Computed values

At the GGA-PBE level, Al1 Ga2 N2 Sb1 (P3m1) shows a density of 5.150 g/cm^3, a mean nearest-neighbour distance of 2.088 Å, a cell parameter a of 3.161 Å, a c of 11.78 Å and a ⟨d_NN⟩ (N site, 4-fold coordination) of 1.952 Å.